First-principles data

hydroxylated monoclinic HfO2(-111), with 2.3 terminal OH, 2.3 bridging OH and 2.3 H2O per nm², surface Hf atom (bonded to 6 O, and to F of the adsorbate; 1.8 Å below the adsorbate-free surface's top heavy atom; one of 2 alike) beside reacted XeF2 (split into Xe (with no bond to the surface) and 2 × F (on Hf)), coverage 0.76 per nm² by HSE06 ΔSCF on r2SCAN+rVV10 geometries (remark: its lab check passed, but had no case like this; other products may be lower; less sure for a transition metal in a compound) => hafnium 4f7/2 core-electron binding energy shift (ΔCEBE) from the same level in the substrate 0.19 eV